{"compound": "SnAsTe3", "space_group": "No. 160", "method": "optB86b-vdW", "calculated density [g/cm³]": 6.48, "energy relative to competing phases [meV per atom]": 28, "total density of states (TDOS) at EF [per eV per atom]": 0.55}
{"compound": "SrGa3Ge", "space_group": "No. 107", "method": "r²SCAN", "calculated density [g/cm³]": 5.70, "energy relative to competing phases [meV per atom]": 44, "cohesion energy [eV per atom]": 3.25, "total density of states (TDOS) at EF [per eV per atom]": 0.23}
{"compound": "Pd5Te2", "space_group": "No. 12", "method": "r2SCAN+rVV10", "calculated density [g/cm³]": 10.81, "energy relative to competing phases [meV per atom]": 27, "cohesion energy [eV per atom]": 4.15, "total density of states (TDOS) at EF [per eV per atom]": 0.51}
{"compound": "La2Co2Cl", "space_group": "No. 187", "method": "r²SCAN", "calculated density [g/cm³]": 6.02, "energy relative to competing phases [meV per atom]": -18, "cohesion energy [eV per atom]": 4.56, "total density of states (TDOS) at EF [per eV per atom]": 0.60}
{"compound": "SrCaCoN2", "space_group": "No. 12", "method": "r²SCAN", "calculated density [g/cm³]": 4.17, "energy relative to competing phases [meV per atom]": 42, "cohesion energy [eV per atom]": 4.35}
{"compound": "TbCuO2", "space_group": "No. 166", "method": "r²SCAN", "calculated density [g/cm³]": 6.79, "energy relative to competing phases [meV per atom]": 25}
{"compound": "TaRu2", "space_group": "No. 139", "method": "r2SCAN+rVV10", "calculated density [g/cm³]": 14.18, "energy relative to competing phases [meV per atom]": 276, "cohesion energy [eV per atom]": 7.32, "total density of states (TDOS) at EF [per eV per atom]": 0.78}
{"compound": "CaIn2F8", "space_group": "No. 14", "method": "optB86b-vdW", "calculated density [g/cm³]": 4.27, "energy relative to competing phases [meV per atom]": 57}
{"compound": "Pt3GaB", "space_group": "No. 155", "method": "r²SCAN", "calculated density [g/cm³]": 15.08, "energy relative to competing phases [meV per atom]": 10, "cohesion energy [eV per atom]": 5.66, "total density of states (TDOS) at EF [per eV per atom]": 0.23}
{"compound": "Y2Pt3Ge5", "space_group": "No. 72", "method": "r²SCAN", "calculated density [g/cm³]": 10.03, "energy relative to competing phases [meV per atom]": 34, "cohesion energy [eV per atom]": 5.28, "total density of states (TDOS) at EF [per eV per atom]": 0.28}
{"compound": "Sc8N5", "space_group": "No. 166", "method": "r²SCAN", "calculated density [g/cm³]": 3.81, "energy relative to competing phases [meV per atom]": 43, "cohesion energy [eV per atom]": 5.96, "total density of states (TDOS) at EF [per eV per atom]": 0.54}
{"compound": "Sc6Al2O", "space_group": "No. 225", "method": "r²SCAN", "calculated density [g/cm³]": 3.28, "energy relative to competing phases [meV per atom]": 40, "cohesion energy [eV per atom]": 4.76, "total density of states (TDOS) at EF [per eV per atom]": 0.82}
{"compound": "pyrochlore lutetium stannate", "method": "r²SCAN", "calculated density [g/cm³]": 8.50, "energy relative to competing phases [meV per atom]": -18, "cohesion energy [eV per atom]": 5.98}
{"compound": "CaIn2N2", "space_group": "No. 166", "method": "r²SCAN", "calculated density [g/cm³]": 6.07, "energy relative to competing phases [meV per atom]": -80, "cohesion energy [eV per atom]": 3.86}
{"compound": "Y2BeAlBO7", "space_group": "No. 4", "method": "r²SCAN", "calculated density [g/cm³]": 4.44, "energy relative to competing phases [meV per atom]": -1, "cohesion energy [eV per atom]": 6.90}
{"compound": "Ag2HfTe3", "space_group": "No. 12", "method": "r²SCAN", "calculated density [g/cm³]": 7.59, "energy relative to competing phases [meV per atom]": 20, "cohesion energy [eV per atom]": 3.68}